Calculated properties

formula, symmetry, case, theory, remark, result
β-trisilicon tetranitride, -, "Mg_{Si}-Ti_{Si} complex, net magnetization 0 μB (q = -2), 1 μB (q = -3)", HSE06 + one-dimensional multiphonon theory, "the pair isn't bound at some charges; the repulsion is overstated; such values missed their lab check badly, and real capture can be far faster", direct multiphonon capture cross-section at 300 K (electron capture at charge -2) 8.6e-20 cm²; direct multiphonon capture cross-section at 150 K (electron capture at charge -2) 2.8e-21 cm²; direct multiphonon capture cross-section at 450 K (electron capture at charge -2) 4.1e-19 cm²; direct multiphonon capture coefficient at 300 K (electron capture at charge -2) 1.2e-12 cm³/s; activation energy of the capture cross-section near 300 K (electron capture at charge -2) 0.11 eV
alpha-aluminum(III) oxide, "R-3c, no. 167", "Rh_{Al}, charge -3, spin 1/2, about C1 symmetry, nucleus: O with 4 Al at 1.85 to 2.00 Å, 2.97 Å from the atom with the most spin", r2SCAN on HSE06 geometries, this charge is never the stable one; in a test radical the isotropic part was over 25% off the all-electron value, isotropic ¹⁷O hyperfine coupling a -18.4 MHz; axial ¹⁷O hyperfine coupling b (A∥ = a + 2b) -2.68 MHz
bare NiAl(110), -, "ordered monolayer of the phosphonic acid C12H24F3O3P (R-PO(OH)2 → RPO3H* + ½ H2, R = 12,12,12-trifluorododecyl), 3.46 molecules per nm², 2 per cell", r2SCAN+rVV10 on rev-vdW-DF2 geometries, this kind of calculation missed its lab check; such changes were mostly too negative, change in work function on coating -0.64 eV
In-for-S substitution in a freestanding 1T-phase SnS2 monolayer, -, -, r2SCAN+rVV10, the same atoms are lower as another defect; such values missed their lab check, transition level above valence band (+1/0) 1.38 eV; transition level below conduction band (+1/0) 0.57 eV; transition level relative to the vacuum level (+1/0) -5.73 eV; transition level above valence band (0/-1) 1.87 eV; transition level below conduction band (0/-1) 0.08 eV; transition level relative to the vacuum level (0/-1) -5.24 eV
Ga substituting for Ir in amorphous Ir45Ta55, -, averaged over sites, r2SCAN, a learned potential made the glass, Bader charge of Ga 0.03 e; Bader volume of Ga 13.6 Å³; magnetic moment of Ga 0 μB; distance from Ga to its nearest atom 2.54 Å
β-Ga2O3, C2/m, "In on Ga's site next to Li on Ga's site, charge -2, on the Ga site with 6 O at 1.94 to 2.07 Å", r2SCAN, "such values missed their lab check, which had only other elements", initial-state Ga 2p binding-energy shift from the perfect crystal (one atom 2.6 Å from the defect's centre) -1.00 eV; initial-state Ga 2p binding-energy shift from the perfect crystal (one atom 2.7 Å from the defect's centre) -0.99 eV; initial-state Ga 2p binding-energy shift from the perfect crystal (one atom 3.9 Å from the defect's centre) -0.98 eV; initial-state Ga 2p binding-energy shift from the perfect crystal (one atom 4.1 Å from the defect's centre) -0.61 eV
HfSiO4, I41/amd, "P on Si's site next to a vacancy of O, charge -3, C1 symmetry", HSE06 at r2SCAN's lattice, -, bond length P-O (at the defect) 1.703 Å
amorphous InGaZnO4 (cooled at 3 K/ps), -, "O atom (bonded to 1 In and 2 Ga; 2.60 Å from the defect) at an O vacancy with one H 2.3 Å away (charge -1; as H on metal; the missing O was bonded to 2 In and 1 Ga; the metals nearest to the vacant site are Ga at 1.4 Å, In at 1.8 Å, In at 2.2 Å, Ga at 3.3 Å and Zn at 3.5 Å)", r2SCAN, "such values missed their lab check; a learned potential made the glass; metals trap two of the electrons, and in HSE06 such forms are almost never as stable as charge +1", quadrupole coupling C_Q of ¹⁷O 4.43 MHz; field-gradient asymmetry η 0.39
gas-phase dissociative ionization e⁻ + GaBr3(SMe2) → GaBr3 + Me2S⁺ + 2 e⁻, -, -, CCSD(T)//ωB97X-D3(BJ), not checked against measurements, thermochemical threshold energy at 0 K 9.76 eV
Bi substituting for W in amorphous W50Si20N30, -, averaged over sites, PBEsol on r2SCAN geometries, not checked against measurements; a learned potential made the glass; some hops differ from the host atom's; only 1 site gave a value; sites were chosen for an easy hop of the host's atom, binding energy to a neighbouring W vacancy (positive if they attract) 1.85 eV
reaction Si(CH3)3(OCH(CH2N(CH3)2)(CH3))* → dmap* + Si(CH3)3* on Ni(111), -, dmap: 1-dimethylamino-2-propoxide, harmonic transition-state theory on rev-vdW-DF2, this method missed its lab check on barriers, "log10 of the forward rate constant in s⁻¹ (200 °C) -3.0; log10 of the forward rate constant in s⁻¹ (300 °C) -0.5; log10 of the forward rate constant in s⁻¹ (400 °C) 1.3; log10 of the backward rate constant in s⁻¹ (300 °C, per site at unit coverages) -1.9; log10 of the reaction probability per collision from the gas (300 °C) -7.3"
vanadium(III) nitride, "P-6m2, no. 187", "cadmium diffusion by exchange with a vacancy, substitutional on the N site, paired with V_N", PBEsol on r2SCAN geometries, the same calculation in r2SCAN missed its lab check; a structure wasn't relaxed in its final electronic state; an upper bound, activation energy of diffusion at a fixed vacancy concentration 2.29 eV
vitreous GeSe2, -, "one Xe atom, lowest-energy site in one cell, centered 3.56 Å from the nearest atom of the pristine glass, shortest contact Xe–Se 3.78 Å", PBE0-D3(BJ) on r2SCAN+rVV10 geometries, not checked against measurements; a learned potential made the glass, "solution energy (from the free gas, negative if bound) -0.39 eV"
"SiO2 on strained Si0.5Ge0.5(001), lattice-matched in-plane to Si", -, "Si dangling bond (backed by two Si and one Ge, a model of the Pb1 centre) near the interface, 1.0 Å into the Si0.5Ge0.5 from interface 1, total charge 0, reaction: Si• + NH3 → Si-NH2 + H", HISS, "one path at one site in one model; the bonds that change differ from those named; the released atom ends up bonded, not free; not checked against measurements", forward barrier 1.87 eV
Si, Fd-3m, "interstitial Pd at the Frank partial of interstitial type, Burgers vector 1/3⟨111⟩, line along ⟨110⟩, fault plane (111), core structure: 5/7 ring, with every atom fourfold, one defect per 15.4 Å of line", HSE06 on r2SCAN geometries, the same calculation in r2SCAN missed its lab check, "binding energy to the dislocation (positive if they attract, Fermi level 0.19 eV above the valence band) 1.02 eV; binding energy to the dislocation (positive if they attract, Fermi level 0.8 eV above the valence band) 1.02 eV"
monoclinic ZrO2, P21/c, "Au on Zr's site, charge -2, spin 1/2, about C1 symmetry, nucleus: O with 1 Au at 2.09 Å and 3 Zr at 2.09 to 2.24 Å, 2.09 Å from the atom with the most spin", DD-PBE0 on HSE06 geometries, -, isotropic ¹⁷O hyperfine coupling a -48.5 MHz; axial ¹⁷O hyperfine coupling b (A∥ = a + 2b) -12.7 MHz; quadrupole coupling eQVzz/h of ¹⁷O -2.87 MHz; net spin on the atom (in its Voronoi cell) 0.076 electrons